First-principles data

## gaseous COS, name: carbonyl sulfide
r2SCAN-D4//ωB97X-D3(BJ) results
remark: not checked against measurements; the ion is at best metastable
adiabatic electron affinity EA_ad: 0.05 eV
E(neutral) − E(anion) at the anion's equilibrium geometry: 1.48 eV

## gaseous ZrCp(OH), name: (cyclopentadienyl)(hydroxo)zirconium
PBE0-D3(BJ)//ωB97X-D3(BJ) results
remark: not checked against measurements; a ground state's spin is unsure
adiabatic electron affinity EA_ad: 0.36 eV
E(neutral) − E(anion) at the anion's equilibrium geometry: 0.44 eV

## gaseous IrMeCl3, name: trichloro(methyl)iridium
B2GP-PLYP-D3(BJ)//ωB97X-D3(BJ) results
remark: not checked against measurements; a ground state's spin is unsure
adiabatic electron affinity EA_ad: 3.32 eV
E(neutral) − E(anion) at the anion's equilibrium geometry: 3.55 eV

## gaseous TeF4, name: tellurium tetrafluoride
r2SCAN-D4//ωB97X-D3(BJ) results
remark: this method's mean absolute error is over its lab check's limit
adiabatic electron affinity EA_ad: 2.12 eV